{"compound": "amorphous SiO2 with 4.1 OH per nm²", "system": "reaction O-H* + HfCp2Me2 → O-Hf(C5H5)2Me* + CH4 (HfCp2Me2 = bis(cyclopentadienyl)dimethylhafnium) at a full inhibitor layer of bis(dimethylamino)dimethylsilane (bound by SiMe2(NMe2)2 + H* → SiC4H12N* + C2H7N; 2.1 per nm²), 1.45 nm² cell, gas at 10 Pa", "method": "transition-state theory on HSE06-D3(BJ)//r2SCAN+rVV10", "remark": "not checked against measurements; one patch of a glass that a learned potential made; the slab has a lower form; with estimated vibrations", "common logarithm of the net per-site reaction rate in s⁻¹ at 150 °C, competition from other reactions ignored": -12.3, "common logarithm of the net per-site reaction rate in s⁻¹ at 250 °C, competition from other reactions ignored": -10.4, "common logarithm of the net per-site reaction rate in s⁻¹ at 350 °C, competition from other reactions ignored": -9.1}
{"compound": "Ru (0001), bare", "system": "reaction [C6H17N2Si]* + Ru(C6H6)(chd) → [C6H17N2Si]Ru(C6H6)* + chd (Ru(C6H6)(chd) = (benzene)(1,3-cyclohexadiene)ruthenium) at a full inhibitor layer of bis(dimethylamino)dimethylsilane (bound by SiMe2(NMe2)2 → SiC6H17N2* + ½ H2; 1.9 per nm²), 1.57 nm² slab cell, gas phase at 10 Pa", "method": "transition-state theory on rev-vdW-DF2//r2SCAN+rVV10", "remark": "not checked against measurements; from a constrained structure, not a true saddle; the true top may be higher; with estimated vibrations", "common logarithm of the net per-site reaction rate in s⁻¹ at 150 °C, competition from other reactions ignored": -27.9, "common logarithm of the net per-site reaction rate in s⁻¹ at 250 °C, competition from other reactions ignored": -22.8, "common logarithm of the net per-site reaction rate in s⁻¹ at 350 °C, competition from other reactions ignored": -19.3}
{"compound": "amorphous Al2O3 with 7.2 OH per nm²", "system": "reaction O-H* + SiHCl3 → O-SiHCl2* + HCl, 1.11 nm² cell, gas at 10 Pa", "method": "transition-state theory on ωB97M-V//r2SCAN+rVV10", "remark": "r2SCAN+rVV10 missed its lab check on sticking probabilities; includes a surface proton's move; one patch of a glass that a learned potential made; other bonds change too; the slab has a lower form", "common logarithm of the net per-site reaction rate in s⁻¹ at 150 °C, competition from other reactions ignored": 4.3, "common logarithm of the net per-site reaction rate in s⁻¹ at 250 °C, competition from other reactions ignored": 4.3, "common logarithm of the net per-site reaction rate in s⁻¹ at 350 °C, competition from other reactions ignored": 4.3, "common logarithm of the net per-site reaction rate in s⁻¹ at 450 °C, competition from other reactions ignored": 4.2}
{"compound": "NH2/NH-terminated amorphous Si3N4 (4.3 NH2/nm², 4.3 NH/nm²)", "system": "reaction [C5H7O2]* + RuCpEt(CO)2 → [C5H7O2]Ru(C5H5)Et(CO)* + CO (RuCpEt(CO)2 = dicarbonyl(cyclopentadienyl)(ethyl)ruthenium) at a full inhibitor layer of acetylacetone (enol) (bound by Hacac + NH2* → C5H7O2* + NH3; 3.4 per nm²), less one molecule per cell,, 1.16 nm² slab cell, gas phase at 10 Pa", "method": "transition-state theory on HSE06-D3(BJ)//r2SCAN+rVV10", "remark": "not checked against measurements; an unconfirmed saddle; its edge-sharing tetrahedra may be unusually reactive; one patch of a glass that a learned potential made; the separated products may be too high; the slab has a lower form; with estimated vibrations", "common logarithm of the net per-site reaction rate in s⁻¹ at 150 °C, competition from other reactions ignored": -22.6, "common logarithm of the net per-site reaction rate in s⁻¹ at 250 °C, competition from other reactions ignored": -18.8, "common logarithm of the net per-site reaction rate in s⁻¹ at 350 °C, competition from other reactions ignored": -16.2}
{"compound": "W (110), bare", "system": "reaction SiMe2(C2H4CF3)(NMe2) → SiC6H13NF3* + CH3* (SiMe2(C2H4CF3)(NMe2) = (dimethylamino)dimethyl(3,3,3-trifluoropropyl)silane), 1.13 nm² slab cell, gas phase at 10 Pa", "method": "transition-state theory on r2SCAN+rVV10", "remark": "this method missed its lab check on sticking probabilities; with estimated vibrations", "common logarithm of the net per-site reaction rate in s⁻¹ at 150 °C, competition from other reactions ignored": 3.4, "common logarithm of the net per-site reaction rate in s⁻¹ at 250 °C, competition from other reactions ignored": 3.6, "common logarithm of the net per-site reaction rate in s⁻¹ at 350 °C, competition from other reactions ignored": 2.5, "common logarithm of the net per-site reaction rate in s⁻¹ at 450 °C, competition from other reactions ignored": 1.7}
{"compound": "bare Cu(111)", "system": "reaction BuSH → SBu* + H* (by S-H scission; BuSH = butanethiol), 0.88 nm² cell, gas at 10 Pa", "method": "transition-state theory on optB88-vdW//r2SCAN+rVV10", "remark": "r2SCAN+rVV10 missed its lab check on sticking probabilities; assumes that the H is carried off", "common logarithm of the net per-site reaction rate in s⁻¹ at 150 °C, competition from other reactions ignored": 4.4, "common logarithm of the net per-site reaction rate in s⁻¹ at 250 °C, competition from other reactions ignored": 4.2, "common logarithm of the net per-site reaction rate in s⁻¹ at 350 °C, competition from other reactions ignored": 3.8, "common logarithm of the net per-site reaction rate in s⁻¹ at 450 °C, competition from other reactions ignored": 3.4}
{"compound": "hydroxylated m-ZrO2(-111), bridging OH coverage 4.5 nm⁻²", "system": "reaction butanal → butanal* (bound by its C and its O), 1.33 nm² slab cell, gas phase at 10 Pa", "method": "transition-state theory on r2SCAN+rVV10", "remark": "this method missed its lab check on sticking probabilities; includes a rearrangement of the surface; the product can fall back, so it assumes a further step that takes 1 s; with estimated vibrations", "common logarithm of the net per-site reaction rate in s⁻¹ at 150 °C, competition from other reactions ignored": -2.2, "common logarithm of the net per-site reaction rate in s⁻¹ at 250 °C, competition from other reactions ignored": -4.4, "common logarithm of the net per-site reaction rate in s⁻¹ at 350 °C, competition from other reactions ignored": -6.0, "common logarithm of the net per-site reaction rate in s⁻¹ at 450 °C, competition from other reactions ignored": -7.2}
{"compound": "non-crystalline HfO2 with 6.7 surface OH groups per square nanometer", "system": "reaction O-H* + HfCp2Cl2 → O-Hf(C5H5)Cl2* + CpH (HfCp2Cl2 = dichlorobis(cyclopentadienyl)hafnium) at a full inhibitor layer of butanethiol (bound by BuSH + OH* → C4H9S* + H2O; 3.3 per nm²), 1.19 nm² slab cell, gas phase at 10 Pa", "method": "transition-state theory on r2SCAN+rVV10", "remark": "not checked against measurements; a surface atom is drawn up, over an unknown barrier; from a constrained structure, not a true saddle; one patch of a glass that a learned potential made; with estimated vibrations", "common logarithm of the net per-site reaction rate in s⁻¹ at 150 °C, competition from other reactions ignored": -20.4, "common logarithm of the net per-site reaction rate in s⁻¹ at 250 °C, competition from other reactions ignored": -16.9, "common logarithm of the net per-site reaction rate in s⁻¹ at 350 °C, competition from other reactions ignored": -14.5}
{"compound": "TiN (100), bare", "system": "reaction RuCp2 → C10H9Ru* + H* (by C-H scission, on the surface's metal atoms; RuCp2 = bis(cyclopentadienyl)ruthenium) at a full inhibitor layer of butylphosphonic acid (bound by BuPO3H2 → PC4H10O3* + ½ H2; 5.6 per nm²), less one molecule per cell,, 1.78 nm² slab cell, gas phase at 10 Pa", "method": "transition-state theory on r2SCAN+rVV10", "remark": "not checked against measurements; from a constrained structure, not a true saddle; the final products' energy is unknown; with estimated vibrations", "common logarithm of the net per-site reaction rate in s⁻¹ at 150 °C, competition from other reactions ignored": -55.4, "common logarithm of the net per-site reaction rate in s⁻¹ at 250 °C, competition from other reactions ignored": -44.8, "common logarithm of the net per-site reaction rate in s⁻¹ at 350 °C, competition from other reactions ignored": -37.5}
{"compound": "amorphous TiO2 with 4.1 OH per nm²", "system": "reaction O-H* + HfCl4 → O-HfCl3* + HCl at a full inhibitor layer of ethanol (bound by EtOH + OH* → C2H5O* + H2O; 4.1 per nm²), less one molecule per cell,, 1.46 nm² cell, gas at 10 Pa", "method": "transition-state theory on optB88-vdW//r2SCAN+rVV10", "remark": "not checked against measurements; from a constrained structure, not a true saddle; one patch of a glass that a learned potential made; the products lie above the transition state; with estimated vibrations", "common logarithm of the net per-site reaction rate in s⁻¹ at 150 °C, competition from other reactions ignored": 0.3, "common logarithm of the net per-site reaction rate in s⁻¹ at 250 °C, competition from other reactions ignored": 3.2, "common logarithm of the net per-site reaction rate in s⁻¹ at 350 °C, competition from other reactions ignored": 4.0}
{"compound": "bare C54 TiSi2(001) surface", "system": "reaction MoOF4 → MoF4* + O* (with further changes of bonds), 1.57 nm² slab cell, gas phase at 10 Pa", "method": "transition-state theory on rev-vdW-DF2//r2SCAN+rVV10", "remark": "this method missed its lab check on sticking probabilities; a higher saddle may lie on the way; a lower path may exist; a lower, reacted state exists; a structure isn't fully relaxed; its electronic state is in doubt; other bonds change too; the slab has a lower form; with estimated vibrations", "common logarithm of the net per-site reaction rate in s⁻¹ at 150 °C, competition from other reactions ignored": 4.3, "common logarithm of the net per-site reaction rate in s⁻¹ at 250 °C, competition from other reactions ignored": 4.2, "common logarithm of the net per-site reaction rate in s⁻¹ at 350 °C, competition from other reactions ignored": 4.2, "common logarithm of the net per-site reaction rate in s⁻¹ at 450 °C, competition from other reactions ignored": 4.2}
{"compound": "Mo (110), bare", "system": "reaction MoCl5 → MoCl4* + Cl* at a full inhibitor layer of bis(dimethylamino)dimethylsilane (bound by SiMe2(NMe2)2 → SiC6H17N2* + ½ H2; 2.0 per nm²), less one molecule per cell,, 1.54 nm² slab cell, gas phase at 10 Pa", "method": "transition-state theory on rev-vdW-DF2//r2SCAN+rVV10", "remark": "not checked against measurements; an upper limit; its electronic state is in doubt; other bonds change too; with estimated vibrations", "common logarithm of the net per-site reaction rate in s⁻¹ at 250 °C, competition from other reactions ignored": 4.1, "common logarithm of the net per-site reaction rate in s⁻¹ at 400 °C, competition from other reactions ignored": 4.1, "common logarithm of the net per-site reaction rate in s⁻¹ at 550 °C, competition from other reactions ignored": 4.0}